First-principles data

In<sub>5</sub>AlAs<sub>6</sub> (P3m1, No. 156), -0.75% biaxial strain in the (0001) plane by DFT (LDA) => computed bandgap 0.00 eV